compound  system  theory  remark  result
TiN (100), bare  reaction C12H28NSi* → CH3* + C11H25NSi* at a full inhibitor layer of (dimethylamino)dimethyl(octyl)silane (bound by SiMe2(nOct)(NMe2) → SiC12H28N* + ½ H2; 1.1 per nm²), supercell area of 1.78 nm²  r²SCAN+rVV10  this method missed its lab check on layers' densities and losses; the products may lie far above their lowest places  reaction energy to the adsorbed products 1.86 eV
(101)-oriented α-cristobalite SiO2 with single ≡Si–OH groups at a surface concentration of 4.9 nm⁻²  reaction O-H* + Hf(MeCp)2Me(OMe) → O-Hf(MeCp)2Me* + MeOH (Hf(MeCp)2Me(OMe) = methoxo(methyl)bis(methylcyclopentadienyl)hafnium), supercell area of 1.63 nm²  HSE06-D3(BJ)//r²SCAN+rVV10  not checked against measurements  reaction energy from the separated reactants to the adsorbed products -1.68 eV; overall reaction energy, separated reactants to separated products -0.99 eV; by-product desorption energy 0.69 eV
amorphous HfO2 surface bearing 6.7 OH groups per nm²  reaction O-H* + MoO2Cl2 → O-MoO2Cl* + HCl at a full inhibitor layer of bis(dimethylamino)dimethylsilane (bound by SiMe2(NMe2)2 + H* → SiC4H12N* + C2H7N; 1.7 per nm²), supercell area of 1.19 nm²  rev-vdW-DF2//r²SCAN+rVV10  not checked against measurements; one patch of a glass that a learned potential made  overall reaction energy, separated reactants to separated products -0.70 eV
pristine Ru(0001)  reaction Hf(NMe2)4 → C8H23HfN4* + H* (by C-H scission; Hf(NMe2)4 = tetrakis(dimethylamido)hafnium) at a full inhibitor layer of pentanenitrile (bound by BuCN → C5H8N* + ½ H2; 2.5 per nm²), less one molecule per cell,, supercell area of 1.57 nm²  optB88-vdW//r²SCAN+rVV10  not checked against measurements; no path to this product was searched  reaction energy from the separated reactants to the adsorbed products -2.03 eV
bare Cu(111)  reaction Ru(EtCp)(dmpd) → C14H19Ru* + H* (by C-H scission; Ru(EtCp)(dmpd) = (2,4-dimethylpentadienyl)(ethylcyclopentadienyl)ruthenium) at a full inhibitor layer of 3-hexyne (bound by hexyne → C6H9* + ½ H2; 2.7 per nm²), 1.48 nm² cell  optB88-vdW//r²SCAN+rVV10  not checked against measurements; a product has no bond to the surface, and might desorb; the inhibitors move aside, over an unknown barrier  reaction energy from the separated reactants to the adsorbed products 0.61 eV
native oxide of molybdenum, modeled as amorphous MoO3 with 4.1 OH per nm²  reaction O-H* + Ru(EtCp)2 → O-Ru(EtCp)* + EtCpH (Ru(EtCp)2 = bis(ethylcyclopentadienyl)ruthenium) at a full inhibitor layer of pyridine (bound by pyridine → C5H4N* + H*; 2.0 per nm²), supercell area of 1.46 nm²  r²SCAN+rVV10  not checked against measurements; a structure isn't fully relaxed; one patch of a glass that a learned potential made  reaction energy from the separated reactants to the adsorbed products 0.13 eV; overall reaction energy, separated reactants to separated products 1.31 eV
pristine W(110)  reaction [C3H4F3S]* + MoCl5 → Cl* + [C3H4F3S]MoCl4* at a full inhibitor layer of CF3C2H4SH (bound by CF3C2H4SH → C3H4SF3* + ½ H2; 6.1 per nm²), less one molecule per cell,, supercell area of 1.48 nm²  r²SCAN+rVV10  not checked against measurements; the reference layer relaxed to a lower form  reaction energy from the separated reactants to the adsorbed products -3.35 eV; overall reaction energy, separated reactants to separated products 0.59 eV
β-Si3N4(0001) with 6.0 OH and 6.0 NH per nm², carrying the product of Mo(cht)(CO)3 → Mo(cht)(CO)2* + CO  reaction Mo(cht)(CO)2* + H2 → Mo(cht)(CO)(H2)* + CO, supercell area of 1.50 nm²  HSE06-D3(BJ)//r²SCAN+rVV10  not checked against measurements; the precursor's own reaction is doubtful; the slab has a lower form  reaction energy from the separated reactants to the adsorbed products 1.26 eV; overall reaction energy, separated reactants to separated products 1.30 eV; by-product desorption energy 0.03 eV